First-principles data

Compound & Space group & Case & Method & Remark & Result \\
\hline
Nb2VS6 & P-31m & - & PBEsol+DMFT & - & computed band gap 0.0 eV \\
NdTeCl & - & (001) film, about 8 Å thick, with S for the outermost Te & MS0 & - & computed band gap 0.0 eV \\
Sc4InAl & Amm2 & - & SG4 & - & density of states within about 0.4 eV of the Fermi level 1.161 states/eV per atom \\
InPS3Se & P1 & Cl replacing S (site 2 of 3), sublattice concentration 1/18 & HSE06 & doubtful: a label or description may not fit the structure that was computed & mean distance from the doped site to its nearest neighbour 2.381 Å \\
AuSe6Br2 & P-1 & - & HSE06+D3(BJ) & doubtful: the average over energy may be far from the value at the Fermi level itself, and can even change the other way & density of states within about 0.4 eV of the Fermi level 0.280 states/eV per atom \\
Sc2Ru3Ni & R-3m & neutral Ni-on-Ru antisite defect, pure-element reservoirs, 24-atom supercell & HSE06 & doubtful: it includes the strain energy of another functional's geometry & formation energy 0.2 eV \\
BaVNiAs2 & I-4m2 & - & MACE-MPA-0 (machine-learned potential) & - & elastic constant C44 34.12 GPa; Poisson's ratio (Hill average) 0.290; longitudinal speed of sound in a polycrystal 4.330 km/s; transverse speed of sound in a polycrystal 2.353 km/s; elastic Debye temperature 282.2 K \\
silicon carbide (SiC) & - & P replacing Si in a sheet, P doping level: 6.25% & LDA & - & ionization potential 3.4 eV \\